Q: What does LDA give for ZnMgC (P4₂22, tetragonal)?
A: The reciprocal of the direction-averaged inverse hole effective mass is 0.177 m0 and the 50th-percentile optical transition energy is 3.963 eV.

Task: estimate the MVS result for BaAgBiS3 (P21/m) (remark: doubtful).
Answer: reciprocal of the direction-averaged inverse hole effective mass 1.608 m0